rev-vdW-DF2 run on ring-closed CH2CHCHCHCHCH adsorbed on the aluminum-terminated (110) face of Al3Ti finished: shortest adsorbate-to-substrate C–Al bond distance = 2.24 Å, length of the longest C-C bond within the adsorbed species = 1.52 Å
rev-vdW-DF2 run on cyclo[CH2CH2CHCHCH] adsorbed on Al-terminated γ-TiAl(110) finished: shortest adsorbate-to-substrate C–Al bond distance = 2.19 Å, length of the longest C-C bond within the adsorbed species = 1.56 Å
rev-vdW-DF2 run on CH3CH2CH2CH surface species on a RuAl(100) slab with aluminum termination finished: shortest adsorbate-to-substrate C–Al bond distance = 2.04 Å, length of the longest C-C bond within the adsorbed species = 1.53 Å
rev-vdW-DF2 run on EtCp adsorbed on Al/Ni-terminated NiAl(110) finished: shortest adsorbate-to-substrate C–Al bond distance = 2.16 Å, shortest adsorbate-to-substrate C–Ni bond distance = 2.15 Å, length of the longest C-C bond within the adsorbed species = 1.53 Å
rev-vdW-DF2 run on CH3CH2CH adsorbed on the Al/Sc-terminated Al3Sc(111) surface finished: shortest adsorbate-to-substrate C–Al bond distance = 2.11 Å, shortest adsorbate-to-substrate C–Sc bond distance = 2.26 Å, shortest adsorbate-to-substrate H–Sc bond distance = 2.15 Å, longest C–H bond in the adsorbed species = 1.13 Å, internal C-C bond length of the adsorbate = 1.53 Å
rev-vdW-DF2 run on CNH adsorbed on the Al-terminated θ-CuAl2(001) surface finished: shortest adsorbate-to-substrate C–Al bond distance = 2.00 Å, shortest adsorbate-to-substrate C–Cu bond distance = 2.02 Å, shortest adsorbate-to-substrate N–Al bond distance = 1.99 Å, adsorbate C–N bond length = 1.49 Å, adsorbate N–H bond length = 1.03 Å
rev-vdW-DF2 run on Al(CH3CH(CH2)CH3)3F on the Al termination of Al3Ta(110) finished: shortest adsorbate-to-substrate C–Al bond distance = 2.55 Å, shortest adsorbate-to-substrate F–Al bond distance = 1.83 Å, longest Al–C bond in the adsorbed species = 2.05 Å, length of the longest C-C bond within the adsorbed species = 1.54 Å, adsorbate Al–F bond length = 1.88 Å